First-principles data

With r2SCAN, we obtain for a neutral missing Al atom (next to 6 Al, 2 Pt, 4 Rh and 2 Ru) in RuRhPtAl3 (space group Amm2, No. 38) (supercell of 24 atoms) a mean outward relaxation of the nearest neighbours around the defect of -0.009 Å and a largest host-atom relaxation distance of 0.054 Å.